DFT results

Compound & Case & Theory & Remark & Mean phonon-defect scattering rate (2 THz) [ns⁻¹] & Mean phonon-defect scattering rate (3 THz) [ns⁻¹] & Mean phonon-defect scattering rate (4 THz) [ns⁻¹] & Mean phonon-defect scattering rate (6 THz) [ns⁻¹] & Mean phonon-defect scattering rate (8 THz) [ns⁻¹] & Mean phonon-defect scattering rate (12 THz) [ns⁻¹] \\
\hline
zinc-blende silicon carbide & tin atom occupying a carbon lattice site (Sn$_\text{C}$), neutral defects at 1e20 cm⁻³ & r²SCAN + T-matrix and Boltzmann transport & this method missed its lab check & 1.8 & 27 & 760 & 72 & 130 & 120 \\